* CoPd5 (space group P-62m), +0.75% biaxial strain in the (10-10) plane: MS-B86bl magnetic moment 0.67 μB per atom
* TiAu₂ (space group P2/m): DFT (PBEsol) magnetic moment 0.38 μB per atom
* BaCrF₆ (space group R3̄m), -0.5% (0001) biaxial strain: r2SCAN+rVV10 magnetic moment 0.25 μB per atom
* TiBr3 (space group R-3): HSE06+D3(BJ) magnetic moment 0.25 μB per atom
* NaMnSb (space group P4/nmm), uniaxial [100] strain of -1.5%, laterally clamped: r2SCAN+rVV10 magnetic moment 0.00 μB per atom
* AuNi2 (space group I4/mmm): hybrid DFT (HSE06) (remark: doubtful: the cell isn't fully relaxed) magnetic moment 0.64 μB per atom
* NbFeCoSi (space group F4̄3m): optB88-vdW magnetic moment 0.50 μB per atom
* Ti₃Cu₄ (space group I4/mmm), under uniaxial strain of +1% in the [001] direction: HISS magnetic moment 0.09 μB per atom
* HfNbVN₃ (space group P312): r2SCAN+rVV10 magnetic moment 0.17 μB per atom
* Au₂AgCoIn₂ (space group P4̄m2): PBEsol+SOC (remark: not the ground state) magnetic moment 0.28 μB per atom
* TaRu₂Cu (space group I4̄m2), using the TaRu₂Pt cell parameters: r2SCAN-L magnetic moment 0.33 μB per atom
* CsNaCrCl₆ (space group P312), using the CsNaMoCl₆ cell parameters: LDA+U magnetic moment 0.20 μB per atom
* Rh₂PtCoAl₄ (space group R3̄m): DFT (LDA) magnetic moment 0.04 μB per atom
* TiCoGe (space group P6̄2m), +1.2% (0001) biaxial strain: DFT (PBEsol) magnetic moment 0.12 μB per atom
* Rb2NbMnF6 (space group Fm-3m): TPSSh (remark: doubtful: a reported test of magnetic order or of stability may not show what is said of it) magnetic moment 0.20 μB per atom
* L12 MnNi3 (space group Pm-3m), +1.6% biaxial strain in the (001) plane, other dimensions held: DFT (r2SCAN) magnetic moment 1.40 μB per atom; vs measured: unstrained MnNi3 (Cu3Au type, Pm-3m): saturation moment per atom 1.1 μB (0 K, ordered)
* MnAu₄ (space group I4/m): hybrid DFT (HSE06) magnetic moment 0.90 μB per atom; vs measured: saturation moment per atom 0.83 μB (Ni4Mo type, extrapolated to 0 K)
* CoPdAs (space group F-43m), on the lattice of RuPdAs: LDA (VWN) magnetic moment 0.00 μB per atom
* VIrO4 (space group Cmmm): DFT (r2SCAN) magnetic moment 0.11 μB per atom
* hexagonal FeGe: DFT (r2SCAN) magnetic moment 1.14 μB per atom; vs measured: FeGe (B20, P213): saturation moment per atom 0.5 μB (bulk, field-saturated helimagnet)
* FeAs2O (space group Pmc21), -2.4% uniaxial strain along [100]: SOGGA magnetic moment 0.00 μB per atom
* TaMnRh₂ (space group P4/mmm): DFT (PBEsol) magnetic moment 0.54 μB per atom
* FeNi₂ZnN (space group P4/mmm): LAK magnetic moment 0.56 μB per atom
* Cu3Au-type MnPt₃, +1% (111) biaxial strain: PBEsol+SOC magnetic moment 1.05 μB per atom; vs measured: unstrained MnPt3 (Cu3Au type, Pm-3m): saturation moment per atom 1.01 μB (0 K, ordered state)
* FeO₂ (space group P4₂nm), under uniaxial strain of +1.6% in the [100] direction: mTASK magnetic moment 0.00 μB per atom
* FeSi (space group P6₃/mmc): SCAN magnetic moment 1.03 μB per atom; vs measured: FeSi (phase not stated): saturation moment per atom 0.1 μB (5 K, disordered alloy, per Fe atom, magnetisation measurements)
* Fr₂MnI₂Cl₄ (space group I4/mmm), +1% (001) biaxial strain: r2SCAN+rVV10 magnetic moment 0.33 μB per atom
* RbCeS₂ (space group R3̄m), under uniaxial strain of +2.4% in the [11̄00] direction: optB86b-vdW magnetic moment 0.25 μB per atom
* Fe₇Al₂ (space group P3̄m1), +3.6% (0001) biaxial strain: DFT (PBEsol) magnetic moment 1.68 μB per atom
* Co₂Si (space group Fm3̄m), +2% biaxial strain in (001), no Poisson relaxation: r2SCAN+rVV10 magnetic moment 0.38 μB per atom
* FeIr₂Rh₂ (space group Cm): DFT (LDA) (remark: not the ground state) magnetic moment 0.52 μB per atom
* rhombohedral BiFeO₃ (space group R3c), -2% (0001) biaxial strain: PBEsol0 magnetic moment 0.00 μB per atom; vs measured: BiFeO3 (perovskite): saturation moment per atom 0.01 μB (in a saturating field, 5 K, weak ferromagnetism of canted antiferromagnet, epitaxial film, SQUID magnetometry)